When the reaction La-O + H2S → La-SH + H-O of one molecule with one La-O bond in non-crystalline La$_{2}$Si$_{2}$O$_{7}$ (at one 2.43 Å bond picked as typical, with the attacked La bonded to 6 O, and the leaving O to 1 Si and 2 La at angles of 116° and 136° to the bond) is calculated with PBE0-D3(BJ) on r²SCAN+rVV10 geometries (remark: a learned potential made the glass), the theoretical E$_{g}$(Γ) before the molecule arrives is 6.96 eV and the theoretical E$_{g}$(Γ) of the cell in the reactant complex is 6.83 eV.